DFT results

rutile-structured TiO2 with Ti-site Sn substitution (2 in 8 f.u.), one quasi-random cell, stress-free, space group P1, the ideal rutile cell's axes a ≤ b / PBEsol on r²SCAN+rVV10 geometries (remark: not checked against measurements) / average titanium Born charge along a 5.97 e / average Z*_bb(Ti) 5.96 e / mean cc component of the Born effective charge tensor of Ti 7.11 e / average tin Born charge along a 4.52 e / average Z*_bb(Sn) 4.52 e / mean cc component of the Born effective charge tensor of Sn 5.29 e